Calculated properties

We ran HSE06 on oxygen vacancy with 2 incorporated fluorine atoms near the interface of amorphous Al2O3 on amorphous InGaZnO4 (in the amorphous InGaZnO4, 0.2 Å away from interface 1) (remark: one site in one model; a lower structure may be missing; not checked against measurements) and found that its binding energy (positive if bound) relative to 2 separate atoms of interstitial F 6.3 Å into the amorphous InGaZnO4 (Fermi level at the VBM of amorphous InGaZnO4) is -1.21 eV and its binding energy (positive if bound) relative to 2 separate atoms of interstitial F 6.3 Å into the amorphous InGaZnO4 (Fermi level at mid-gap of amorphous InGaZnO4) is 1.42 eV.
When the reaction Si-H + HF → Si-F + H2 of one molecule with one Si-H bond in hydrogenated amorphous silicon, with 10% H (modelled as H12Si108) (at one 1.5 Å bond picked as typical, with the attacked Si bonded to H at 1.50, Si at 2.30, Si at 2.30 and Si at 2.36 Å, and the leaving H to 1 Si) is calculated with PBE0-D3(BJ) on r2SCAN+rVV10 geometries (remark: barely checked against measurements; a learned potential made the glass; some cells of the glass have a lower form; probably about 0.2 eV too low, to judge by coupled cluster on molecules), the transition-state energy (relative to the free gas and the empty glass) is 1.37 eV.
When the gas-phase dissociative ionization e⁻ + SiH3CH2SiH2Me → SiH3CH2SiH2 + CH3⁺ + 2 e⁻ (parent molecule: 1,3-disilabutane) is calculated with PBE0-D3(BJ)//ωB97X-D3(BJ) (remark: not checked against measurements), the thermochemical threshold energy at 0 K is 13.64 eV.
When the cleavage of the Ge-O bond in the Ge model cluster GeH(GeH3)2-OH by aqueous HF (with 3 extra explicit water molecules and 1 M etchant, via an associative route) is calculated with LC-ωPBE-D3(BJ)/SMD//B3LYP-D4 (remark: this method missed its lab check; no saddle was found, so a constrained structure stands in for it; in ωB97M-V/SMD it lies below a neighboring minimum, so is no barrier from that side), the Gibbs energy of the second transition state relative to the separated reactants (Ge-O breaks, 25 °C) is 12.5 kJ/mol.
We ran DD-PBE0 on V_O defect in amorphous InGaZnO4 with a low density of 5.53 g/cm³ (averaged over sites, EF = CBM, ½O2 reference) (remark: a learned potential made the glass; not checked against measurements; some of its traps are shallow in r2SCAN, and may ionise in a larger cell) and found that its formation energy (charge 0) is 3.45 eV.
When an O atom (bonded to 3 Ga; 1.85 Å from the defect) at an O vacancy (charge +2; the missing O was bonded to 3 Ga; nearest metals Ga at 1.8 Å, Ga at 2.2 Å, Ga at 2.4 Å, Ga at 2.4 Å and Ga at 3.2 Å) in amorphous Ga2O3 is calculated with HSE06 on r2SCAN geometries (remark: such values missed their lab check; a learned potential made the glass; includes a lasting rearrangement of the glass), the quadrupole coupling C_Q of ¹⁷O is 6.51 MHz.
We ran ωB97M-V//ωB97X-D3(BJ) on gaseous CrO(OH) (name: hydroxooxochromium) (remark: not checked against measurements) and found that its adiabatic ionization energy is 8.75 eV, its vertical electron affinity is 0.91 eV and its adiabatic electron affinity is 1.19 eV.
When the reaction Si3H8(g) → Si2H5* + SiH3* (dissociative adsorption) at the two atoms of one dimer (bare Si and bare Si) on otherwise Cl-covered Si(001)-2×1 (2.36 nm² cell) is calculated with r2SCAN+rVV10 (remark: not checked against measurements), the adsorption energy before reaction (negative if bound) is -0.75 eV and the reaction energy (from the separated reactants to the product) is -2.76 eV.